With PBEsol, we obtain for rhombohedral CsI6Tl2Y in #146 a formation enthalpy of -1.3 eV/atom. Calculations on LaMgAg2In2 in P-3m1 with r2SCAN yield a formation enthalpy of -0.4 eV/atom. With vdW-DF3-opt2, we obtain for trigonal AlAs3In5Sb3 in #156 a formation enthalpy of -0.1 eV/atom. Calculations on trigonal CN2O2Y2 in #164 with r2SCAN yield a formation enthalpy of -2.4 eV/atom. With WC, we obtain for tetragonal MoPbSe4 in #88 (remark: doubtful: it includes the strain energy of another functional's geometry) a formation enthalpy of -0.2 eV/atom. With mBEEF, we obtain for trigonal Ba2F6Mg in #164 a formation enthalpy of -4.0 eV/atom. With LDA, we obtain for triclinic AgMgO3SV in #1 (remark: doubtful: it includes the strain energy of another functional's geometry) a formation enthalpy of -1.9 eV/atom. With PBEsol, we obtain for cubic Cu4Si in #229 a formation enthalpy of 0.3 eV/atom.